Calculated properties

We ran r2SCAN on Eu(OH)2·H2O (P21/m) and found that its intraband plasma frequency is 0.58 eV, its vF,rms is 1.20 ×10⁵ m/s, its λ × ρ0 is 357 ×10⁻¹⁶ Ω m², its minimum plasma energy ħω_p is 0.57 eV, its maximum plasma energy ħω_p is 0.59 eV and its resistivity scaling figure of merit ρλ for the best axis is 322 ×10⁻¹⁶ Ω m². When Sc8Ru2Zn (Imm2) is calculated with r2SCAN, the intraband plasma frequency is 1.89 eV, the vF,rms is 1.73 ×10⁵ m/s, the λ × ρ0 is 25.8 ×10⁻¹⁶ Ω m², the minimum plasma energy ħω_p is 1.19 eV, the maximum plasma energy ħω_p is 2.44 eV and the resistivity scaling figure of merit ρλ for the best axis is 16.0 ×10⁻¹⁶ Ω m².